First-principles data

We ran r²SCAN on trigonal CoIr5Ni3 (P31m, no. 157) and found that its density of states within about 0.4 eV of the Fermi energy is 1.183 states/eV per atom, its spin polarisation of the electronic states near the Fermi level is -19.08 %, its highest Gamma-point phonon wavenumber of the calculated cell is 264.4 cm^-1, its largest single-site spin moment (m_max) is 1.894 μ_B and its mixing energy relative to Ir2Ni and Co2Ni in the P-3m1 structure is 27.41 meV atom⁻¹.